First-principles data

GGA-PBEsol gives Au4BiIn2Sb (Amm2) (uniaxially strained by +1.6% along [010]) (remark: doubtful) a strain energy Es of 0.815 meV per atom.

SevenNet-l3i5+D3(BJ) (machine-learned potential) predicts that Pb2ScBiO6 (R-3) (+1.5% uniaxial strain along [0001]) has a strain energy Es of 1.301 meV per atom and a uniaxial tensile stress (negative in compression) of 1.923 GPa.